Calculated properties

When Y$_4$Ir$_3$Pd (P4/mmm) is calculated with PBEsol+SOC, the DOS near E$_F$ (about ±0.2 eV) is 0.503 states/eV per atom.